Compound; System; Functional; Remark; Energy of the solute at its most stable segregation site minus that on a substitutional site in bulk WSi2 [eV]
Al-for-W substitution at the (103)[010] symmetric tilt grain boundary in WSi2 with the C11b structure; Γ = 1/1.00 atoms/nm²; RPBE; not checked against measurements; -1.08